Zn$_{2}$SSe (#160), (11-20) face, 7.8 Å film
functional: LDA
ionization energy: 5.90 eV

CrAuO$_{2}$ (#166), (11-20) face, 7.6 Å film
functional: PBE
ionization energy: 4.35 eV

Li2GaAlO4 (C2/m), (010) surface, 4.3 Å film
functional: HSE06@PBE
ionization energy: 6.67 eV

1T-SnSe2 (P-3m1), sheet, 4 layers
functional: r2SCAN+D3(BJ)
ionization energy: 6.29 eV

SiO2, (001) film, about 7 Å thick, with S for the outermost O
functional: HSE06@PBE
ionization energy: 7.90 eV

Sc$_{4}$YN$_{5}$ (#87), (110) face, 5.1 Å film
functional: PBE
ionization energy: 3.90 eV

Bi$_{3}$Sb$_{3}$Se$_{4}$Te$_{5}$, neutral Se-on-Te antisite defect (SeTe) (site 5 of 5) in a sheet, 30-atom cell
functional: LDA
remark: doubtful
ionization energy: 5.40 eV

SnSb$_{2}$Se$_{2}$Te$_{2}$ (#160), 2D sheet, 1 layer
functional: LDA
remark: doubtful
ionization energy: 5.37 eV

Bi$_{2}$Sb$_{2}$Se$_{3}$Te$_{3}$ (#12), 2D sheet, 1 layer
functional: HSE06@PBE
ionization energy: 5.43 eV

CdTeMoO$_{6}$ (#113), 2D sheet, 2 layers
functional: HSE06@PBE
ionization energy: 8.95 eV

Mg2SnZn3S3Se3 (P31m), (10-10) surface, 18.1 Å film
functional: HSE06@PBE
ionization energy: 5.20 eV

SnO (tin(II) oxide) (#31), 2D sheet, 4 layers
functional: PBEsol+D3
ionization energy: 4.76 eV
experiment: SnO (P4/nmm): ionisation energy 4.65 eV (film, p-type, measured in air, photoelectron spectroscopy in air)

wurtzite boron nitride, (10-10) face, 11.0 Å film
functional: revPBE
ionization energy: 6.27 eV

Hf$_{2}$LaKO$_{6}$ (#44), (100) face, 5.9 Å film
functional: PBEsol
ionization energy: 5.16 eV

ferroelectric LiNbO3 (R3c), (11-20) surface, 10.4 Å film
functional: HSE06@PBE
ionization energy: 7.88 eV

Li$_{2}$GeWO$_{6}$ (#148), (11-20) face, 7.6 Å film
functional: HSE06@PBE
ionization energy: 8.64 eV

rock-salt strontium monoxide (#225), (001) face, 7.8 Å film
functional: HSE06@PBE
ionization energy: 4.85 eV

NbOI$_{2}$ (niobium oxydiiodide) (#5), 2D sheet, 2 layers
functional: optB86b-vdW
ionization energy: 5.38 eV

BiSbS$_{3}$ (#160), 2D sheet, 3 layers
functional: HSE06@PBE
remark: doubtful
ionization energy: 6.12 eV

SnHfS$_{4}$ (#74), (110) face, 7.7 Å film
functional: PBEsol
ionization energy: 6.19 eV

AlGa$_{2}$As$_{3}$ (#44), (100) face, 6.0 Å film
functional: r2SCAN+D3(BJ)-ATM
ionization energy: 5.37 eV

GeSb$_{2}$SeTe$_{3}$ (#160), 2D sheet, 2 layers
functional: r2SCAN+rVV10
remark: doubtful: the k-points may have missed a band edge, or a crossing of bands
ionization energy: 4.32 eV

Pb$_{3}$S$_{2}$Se (#139), (110) face, 9.1 Å film
functional: PBEsol
ionization energy: 4.46 eV

Pb$_{5}$S$_{4}$Te (#166), (11-20) face, 8.6 Å film
functional: optB86b-vdW
ionization energy: 4.85 eV